Calculated properties

Crystal & Space group & Case & Functional & Result & experiment \\
\hline
half-Heusler NiCrSb & - & - & PBEsol & ρ 7.935 g/cc; average nearest-neighbor distance ⟨dNN⟩ 2.509 angstrom; lattice parameter a 5.795 angstrom; mean bond length between the Cr site and its 4 nearest neighbours 2.509 angstrom & - \\
MnPdNiIn & F-43m & - & PBEsol & ρ 9.551 g/cc; average nearest-neighbor distance ⟨dNN⟩ 2.664 angstrom; lattice parameter a 6.152 angstrom; mean bond length between the Pd site and its 8 nearest neighbours 2.664 angstrom & - \\
alpha-Mg3Bi2 & P-3m1, no. 164 & - & r2SCAN & ρ 5.867 g/cc; average nearest-neighbor distance ⟨dNN⟩ 2.952 angstrom; lattice parameter a 4.657 angstrom; c 7.397 angstrom; mean bond length between the Bi site and its 7 nearest neighbours 3.025 angstrom & density 5.95 g/cm³, a = 4.67, c = 7.4 Å (anti-La2O3 type (D5_2)) \\
HfNb3N4 & Pm-3m & - & PBEsol & ρ 9.928 g/cc; average nearest-neighbor distance ⟨dNN⟩ 2.206 angstrom; lattice parameter a 4.411 angstrom; mean bond length between the Nb site and its 6 nearest neighbours 2.206 angstrom & - \\
tetragonal SrGe2 & I4/mmm, no. 139 & - & PBE & ρ 4.334 g/cc; average nearest-neighbor distance ⟨dNN⟩ 2.605 angstrom; lattice parameter a 4.560 angstrom; c 8.580 angstrom; d_avg (Ge site to first-shell neighbours) 2.350 angstrom & - \\
LaSi2TaO8 & I-4 & - & PBE & ρ 6.407 g/cc; average nearest-neighbor distance ⟨dNN⟩ 1.758 angstrom; lattice parameter a 4.833 angstrom; c 11.19 angstrom; mean bond length between the La site and its 8 nearest neighbours 2.453 angstrom & - \\
trigonal S & P3_121, no. 152 & - & r2SCAN & ρ 1.941 g/cc; average nearest-neighbor distance ⟨dNN⟩ 2.061 angstrom; c 4.380 angstrom; mean bond length between the S site and its 2 nearest neighbours 2.061 angstrom & S (Fddd): density 2.1 g/cm³ (293 K) \\
L10 FePd & - & spins alternating (110) planes & PBEsol & ρ 10.15 g/cc; average nearest-neighbor distance ⟨dNN⟩ 2.623 angstrom & - \\
hexagonal Ge3Hf3N8 & P-6, no. 174 & - & r2SCAN & ρ 7.042 g/cc; average nearest-neighbor distance ⟨dNN⟩ 1.902 angstrom; lattice parameter a 8.511 angstrom; c 3.253 angstrom; mean bond length between the Hf site and its 4 nearest neighbours 2.021 angstrom & - \\
tetragonal YPt2Sn2 & I4/mmm, no. 139 & - & PBE & ρ 10.41 g/cc; average nearest-neighbor distance ⟨dNN⟩ 2.814 angstrom; lattice parameter a 4.688 angstrom; c 10.40 angstrom; mean bond length between the Sn site and its 5 nearest neighbours 2.666 angstrom & - \\
MoOS & P4/nmm & - & PBEsol & ρ 5.816 g/cc; average nearest-neighbor distance ⟨dNN⟩ 2.238 angstrom; lattice parameter a 3.201 angstrom; c 8.027 angstrom; mean bond length between the Mo site and its 4 nearest neighbours 2.073 angstrom & - \\
trigonal YScInN3 & P-3m1, no. 164 & P-3m1 order with 0% unlike pairs & PBEsol & ρ 6.371 g/cc; average nearest-neighbor distance ⟨dNN⟩ 2.315 angstrom; lattice parameter a 3.318 angstrom; c 15.89 angstrom & - \\
VCoSi & P-62m & - & PBEsol & ρ 6.531 g/cc; average nearest-neighbor distance ⟨dNN⟩ 2.334 angstrom; lattice parameter a 5.901 angstrom; c 3.489 angstrom; mean bond length between the V site and its 15 nearest neighbours 2.734 angstrom & - \\
B2 MgAg & Pm-3m & - & PBE & ρ 5.921 g/cc; average nearest-neighbor distance ⟨dNN⟩ 2.888 angstrom; lattice parameter a 3.334 angstrom; mean bond length between the Ag site and its 8 nearest neighbours 2.888 angstrom & density 6.033 g/cm³ (beta', single crystal, 300 K), a = 3.287 Å (CsCl type (B2)) \\
cubic Fe2AuGa & Fm-3m, no. 225 & - & PBEsol & ρ 11.76 g/cc; average nearest-neighbor distance ⟨dNN⟩ 2.589 angstrom; lattice parameter a 5.978 angstrom; mean bond length between the Au site and its 8 nearest neighbours 2.589 angstrom & - \\
rhombohedral AgAl & R-3m, no. 166 & started as CuPt type & r2SCAN & ρ 6.824 g/cc; average nearest-neighbor distance ⟨dNN⟩ 2.789 angstrom; lattice parameter a 2.920 angstrom; c 13.33 angstrom; min. NN distance for Ag 2.789 angstrom & - \\
cubic InAs & F-43m, no. 216 & -3% biaxial strain in the (001) plane & PBEsol & ρ 5.748 g/cc; average nearest-neighbor distance ⟨dNN⟩ 2.613 angstrom; minimum first-shell distance around In 2.613 angstrom; maximum first-shell In–neighbour separation r_max 2.613 angstrom; out-of-plane strain ε⊥ for the (001) orientation 3.295 % & unstrained InAs (F-43m): density 5.66 g/cm³ (300 K) \\
rhombohedral LaScAl2O6 & R32, no. 155 & - & LDA & ρ 5.571 g/cc; average nearest-neighbor distance ⟨dNN⟩ 1.943 angstrom; lattice parameter a 5.207 angstrom; c 12.71 angstrom; mean bond length between the Sc site and its 3 nearest neighbours 2.084 angstrom & - \\
rhombohedral In2PSb & R3m, no. 160 & - & r2SCAN & ρ 5.237 g/cc; average nearest-neighbor distance ⟨dNN⟩ 2.632 angstrom; lattice parameter a 4.402 angstrom; c 21.68 angstrom; mean bond length between the In site and its 4 nearest neighbours 2.704 angstrom & - \\
cubic InScO3 & Pm-3m, no. 221 & - & r2SCAN & ρ 5.303 g/cc; average nearest-neighbor distance ⟨dNN⟩ 2.178 angstrom; lattice parameter a 4.022 angstrom; mean bond length between the Sc site and its 6 nearest neighbours 2.011 angstrom & - \\
AlB2-type TaB2 & - & - & PBE & ρ 12.18 g/cc; average nearest-neighbor distance ⟨dNN⟩ 2.006 angstrom; lattice parameter a 3.097 angstrom; c 3.326 angstrom; mean bond length between the Ta site and its 12 nearest neighbours 2.442 angstrom & density 12.62 g/cm³ (hexagonal), a = 3.088 Å (AlB2 type, X-ray diffraction) \\
B1 CdSe & - & started as Pmmn & PBE+D3(BJ) & ρ 7.012 g/cc; average nearest-neighbor distance ⟨dNN⟩ 2.830 angstrom; lattice parameter a 5.660 angstrom; min. NN distance for Cd 2.830 angstrom & CdSe (P63mc): density 5.74 g/cm³ (300 K) \\
spinel CdCr2S4 & Fd-3m & spins alternating (001) planes & r2SCAN & ρ 4.213 g/cc; average nearest-neighbor distance ⟨dNN⟩ 2.435 angstrom & CdCr2S4 (spinel, Fd-3m): density 4.23 g/cm³ \\
rhombohedral IrCu & R-3m, no. 166 & - & r2SCAN & ρ 16.14 g/cc; average nearest-neighbor distance ⟨dNN⟩ 2.621 angstrom; lattice parameter a 2.680 angstrom; c 12.69 angstrom; min. NN distance for Ir 2.621 angstrom & - \\